Calculated properties

According to r2SCAN meta-GGA, Ag3O4 in P21/c, monoclinic has a formation energy from the elements of -0.09 eV atom⁻¹. At the r2SCAN meta-GGA level, LaPtSi3 in I4mm, tetragonal shows a density ρ of 7.56 g/cm3, an energy relative to competing phases of -1 meV/atom, a cohesive energy (E_coh) of 5.61 eV atom⁻¹ and a density of states at the Fermi level of 0.25 per eV per atom. According to r2SCAN meta-GGA, Ba3Ge2C6H3 in R3m, rhombohedral has a minimum over directions of the r2SCAN phonon-limited resistivity ρ at 300 K of 11.92 micro-ohm cm, a resistivity anisotropy ρ_max/ρ_min (r2SCAN) of 79.89, a r2SCAN electron-phonon resistivity at 77 K in the Ziman approximation of 2.27 micro-ohm cm, a phonon-limited temperature coefficient of resistivity α (r2SCAN, 300 K) of 0.64 % per K, a Drude momentum relaxation time at T = 300 K calculated with r²SCAN of 36.9 fs and a ħω_p (r²SCAN) of 2.73 eV. According to r2SCAN meta-GGA, NOY2 in I41/amd, tetragonal has a V/N of 14.2 Å^3/atom.